Relaxed structures from a DFT study of N on Ge's site next to a vacancy of Ge in Ge (Fd-3m); at the measured lattice

They can include metastable forms, forms that only their symmetry keeps from distorting, and reference structures, such as a clean host or a free molecule. Many lattices were held, and may come from another functional. Learned potentials proposed many of the starting structures, and made any amorphous part.

A supercell with the defect (214 Ge and 1 N atoms, charge -1), relaxed in r2SCAN:
215
Lattice="-16.9712 0.0001 0 -0.0001 16.9732 0 0 0 -16.9735" pbc="T T T"
Ge -16.36 11.947 -16.372
Ge -16.271 0.694 -16.268
Ge -10.605 0.71 -16.263
Ge -4.956 0.705 -16.253
Ge -13.45 3.548 -16.278
Ge -2.12 3.549 -16.267
Ge -7.76 3.557 -16.26
Ge -16.311 6.383 -16.314
Ge -10.6 6.378 -16.263
Ge -4.861 6.411 -16.277
Ge -13.471 9.185 -16.278
Ge -7.767 9.194 -16.252
Ge -10.614 12.011 -16.261
Ge -13.452 14.837 -16.273
Ge -7.769 14.839 -16.25
Ge -2.129 14.854 -16.259
Ge -4.796 11.898 -15.939
Ge -1.024 7.835 -15.233
Ge -12.029 2.135 -14.854
Ge -0.719 2.115 -14.859
Ge -14.885 4.971 -14.875
Ge -12.034 7.792 -14.866
Ge -6.237 7.888 -14.873
Ge -14.922 10.611 -14.903
Ge -0.809 13.318 -14.9
Ge -12.043 13.425 -14.855
Ge -14.891 16.222 -14.853
Ge -6.378 2.117 -14.844
Ge -3.557 4.933 -14.829
Ge -9.149 5.002 -14.849
Ge -9.185 10.617 -14.842
Ge -6.354 13.44 -14.807
Ge -9.2 16.256 -14.84
Ge -3.549 16.262 -14.84
N -3.83 10.91 -14.558
Ge -16.467 9.165 -13.653
Ge -4.802 9.516 -13.585
Ge -2.449 11.898 -13.591
Ge -16.281 3.545 -13.45
Ge -13.47 6.384 -13.462
Ge -2.109 6.406 -13.521
Ge -13.478 11.999 -13.46
Ge -16.348 14.771 -13.46
Ge -13.465 0.696 -13.448
Ge -7.803 0.716 -13.429
Ge -2.135 0.705 -13.432
Ge -4.961 3.517 -13.427
Ge -10.602 3.57 -13.445
Ge -7.701 6.444 -13.447
Ge -10.615 9.198 -13.444
Ge -7.802 12.05 -13.41
Ge -10.634 14.849 -13.435
Ge -4.988 14.889 -13.4
Ge -0.854 10.578 -12.17
Ge -0.728 4.977 -12.057
Ge -14.966 7.804 -12.14
Ge -3.514 7.887 -12.149
Ge -14.863 2.126 -12.035
Ge -9.205 2.143 -12.021
Ge -3.544 2.117 -12.01
Ge -12.039 4.972 -12.038
Ge -6.357 4.969 -12.03
Ge -9.182 7.794 -12.034
Ge -12.043 10.608 -12.039
Ge -6.354 10.645 -12.033
Ge -14.881 13.42 -12.044
Ge -9.223 13.45 -12.007
Ge -3.581 13.441 -12.032
Ge -0.72 16.249 -12.035
Ge -12.042 16.269 -12.026
Ge -6.392 16.3 -11.996
Ge -4.941 6.444 -10.686
Ge -13.503 9.194 -10.674
Ge -16.357 11.994 -10.708
Ge -16.277 0.701 -10.623
Ge -10.621 0.714 -10.609
Ge -4.959 0.716 -10.585
Ge -13.443 3.542 -10.623
Ge -7.78 3.558 -10.607
Ge -2.128 3.555 -10.625
Ge -16.281 6.377 -10.64
Ge -10.608 6.378 -10.623
Ge -7.764 9.206 -10.623
Ge -2.136 9.194 -10.619
Ge -10.631 12.023 -10.604
Ge -4.978 12.05 -10.585
Ge -13.461 14.842 -10.62
Ge -2.138 14.84 -10.618
Ge -7.795 14.859 -10.592
Ge -12.031 2.131 -9.199
Ge -6.366 2.143 -9.182
Ge -0.718 2.127 -9.211
Ge -14.855 4.963 -9.216
Ge -9.194 4.968 -9.192
Ge -3.539 5.001 -9.237
Ge -12.042 7.794 -9.232
Ge -6.354 7.794 -9.205
Ge -0.714 7.787 -9.209
Ge -14.909 10.608 -9.249
Ge -9.184 10.617 -9.204
Ge -3.546 10.617 -9.202
Ge -12.042 13.436 -9.192
Ge -0.726 13.415 -9.218
Ge -6.381 13.45 -9.164
Ge -14.865 16.261 -9.202
Ge -9.205 16.274 -9.183
Ge -3.549 16.257 -9.186
Ge -13.442 0.701 -7.79
Ge -7.778 0.715 -7.765
Ge -2.125 0.71 -7.781
Ge -16.267 3.538 -7.8
Ge -10.604 3.541 -7.783
Ge -4.942 3.57 -7.784
Ge -13.432 6.372 -7.798
Ge -7.764 6.378 -7.778
Ge -2.125 6.378 -7.787
Ge -16.279 9.195 -7.784
Ge -10.596 9.2 -7.79
Ge -4.944 9.198 -7.771
Ge -13.465 12.007 -7.802
Ge -7.784 12.023 -7.756
Ge -2.128 12.011 -7.772
Ge -16.276 14.83 -7.796
Ge -10.618 14.847 -7.769
Ge -4.952 14.849 -7.753
Ge -14.849 2.124 -6.382
Ge -9.188 2.131 -6.356
Ge -3.534 2.135 -6.356
Ge -12.012 4.959 -6.375
Ge -0.704 4.954 -6.38
Ge -14.841 7.785 -6.379
Ge -3.521 7.793 -6.353
Ge -12.014 10.608 -6.373
Ge -14.861 13.424 -6.369
Ge -12.026 16.266 -6.361
Ge -0.715 16.251 -6.376
Ge -6.349 4.971 -6.347
Ge -9.156 7.793 -6.345
Ge -6.35 10.608 -6.344
Ge -0.711 10.604 -6.349
Ge -9.195 13.436 -6.344
Ge -3.533 13.425 -6.344
Ge -6.361 16.27 -6.344
Ge -16.258 0.689 -4.974
Ge -13.423 3.532 -4.963
Ge -16.253 6.362 -4.963
Ge -10.588 6.372 -4.953
Ge -13.435 9.2 -4.953
Ge -13.432 14.833 -4.954
Ge -10.596 0.701 -4.944
Ge -4.94 0.696 -4.92
Ge -7.764 3.543 -4.942
Ge -2.109 3.548 -4.936
Ge -4.924 6.384 -4.916
Ge -7.713 9.194 -4.883
Ge -2.111 9.186 -4.916
Ge -16.269 12.02 -4.932
Ge -10.585 12.007 -4.921
Ge -4.928 11.999 -4.91
Ge -7.768 14.842 -4.926
Ge -2.115 14.838 -4.935
Ge -0.702 2.092 -3.556
Ge -14.836 4.941 -3.551
Ge -12.004 2.124 -3.537
Ge -6.352 2.127 -3.522
Ge -9.17 4.963 -3.53
Ge -3.512 4.973 -3.5
Ge -12.008 7.785 -3.545
Ge -0.66 7.778 -3.525
Ge -14.862 10.592 -3.524
Ge -9.138 10.608 -3.477
Ge -3.486 10.613 -3.467
Ge -12.018 13.423 -3.525
Ge -6.344 13.42 -3.506
Ge -0.718 13.423 -3.507
Ge -3.536 16.222 -3.495
Ge -14.839 16.261 -3.547
Ge -9.184 16.262 -3.521
Ge -6.247 7.804 -3.421
Ge -16.233 3.482 -2.152
Ge -13.412 0.689 -2.128
Ge -7.764 0.702 -2.109
Ge -2.12 0.694 -2.115
Ge -10.587 3.539 -2.118
Ge -4.936 3.546 -2.104
Ge -13.424 6.363 -2.133
Ge -7.746 6.378 -2.104
Ge -2.068 6.383 -2.075
Ge -16.314 9.249 -2.074
Ge -10.603 9.195 -2.107
Ge -13.455 12.02 -2.117
Ge -16.254 14.847 -2.133
Ge -10.59 14.83 -2.11
Ge -2.017 11.949 -2.03
Ge -7.679 11.994 -2.03
Ge -4.929 14.77 -2.038
Ge -4.733 9.166 -1.92
Ge -0.661 4.891 -0.751
Ge -14.864 7.777 -0.753
Ge -14.829 2.092 -0.713
Ge -9.176 2.128 -0.696
Ge -3.528 2.115 -0.695
Ge -12.007 4.955 -0.711
Ge -6.327 4.98 -0.686
Ge -9.178 7.788 -0.701
Ge -12.038 10.603 -0.704
Ge -14.882 13.421 -0.696
Ge -9.169 13.415 -0.689
Ge -6.353 16.249 -0.695
Ge -12.011 16.25 -0.7
Ge -0.703 16.251 -0.712
Ge -6.217 10.579 -0.561
Ge -3.487 13.318 -0.607
Ge -0.938 10.314 -0.486
Ge -3.15 7.839 -0.396
